Calculated properties

DFT-LDA run on Ga2ScAlO6 (No. 146), R3 order with 100% unlike pairs (remark: doubtful: it includes the strain energy of another functional's geometry) finished: energy measured from that of the R3 ordering with an unlike-pair fraction of 75% = 4.974 meV atom⁻¹